Calculated properties

* Sc2Al (P63/mmc): r²SCAN magnetisation 0.14 T, spin polarisation at Fermi level 54 %
* MgBaB₂O₅ (#5): r²SCAN nearest neighbours (B–O) 1.36 Å, nearest neighbours (Mg–O) 1.95 Å, nearest neighbours (Ba–O) 2.71 Å
* Ag₂Na₂KBr₅ (#12): r2SCAN+rVV10 mean electron effective mass 0.32 electron masses
* SrNi2Ga5 (Immm): r²SCAN width of hyperbolic range 0.00 eV, mean interband ε2 from 800 to 2500 nm 40
* Ca2Cu3ZnP4 (P-4m2): r²SCAN volume 16 Å³ per atom
* La3SnN (Pm-3m): r2SCAN+rVV10 states at Fermi level with spin-orbit coupling 0.62 per eV per atom
* AlPdAg₂F₆ (#2): r²SCAN net magnetic moment 0.0 μB per atom
* PdNb₆Ta (#200): r²SCAN unscreened plasma energy of free electrons 3.41 eV, lowest plasmon 10.41 eV, plasmonic quality −ε1/ε2 at 633 nm 0.35, sunlight absorbed by an opaque piece 32 %, daylight through a 10 nm film 15 %, mean interband ε2 from 800 to 2500 nm 72
* PtCu4Au4 (I4/mmm): r²SCAN field gradient Vzz (Cu) -0.91 ×10²¹ V/m², field gradient's asymmetry (Cu) 0.10, quadrupole coupling size (Cu) 4.84 MHz, highest NQR line (Cu) 2.42 MHz
* T′-CuNd₂O₄ (#139): r2SCAN shifted to the HSE06 gap (remark: 4f levels left out) calculated onset above band gap 0.78 eV, onset of direct absorption at 10 per μm 3.16 eV, direct absorption at 589 nm 0.00 per μm, efficiency of an ideal solar cell 0.5 μm thick by direct absorption 2.5 %
* Ni₂YEuGe₄ (#38): r²SCAN states at the Fermi level per eV per atom of its element (Eu 5d) 0.35, states at the Fermi level per eV per atom of its element (Eu 4f) 1.08, states at the Fermi level per eV per atom of its element (Y 4d) 0.46, states at the Fermi level per eV per atom of its element (Ni 3d) 0.49, states at the Fermi level per eV per atom of its element (Ge 4s) 0.053, states at the Fermi level per eV per atom of its element (Ge 4p) 0.24
* TlPTeO₅ (#2): r²SCAN electron mass (at 16° from the normal to the bc plane) 0.72 m_e, electron mass (at 17° from c) 1.1 m_e, electron mass (at 27° from [011]) 1.7 m_e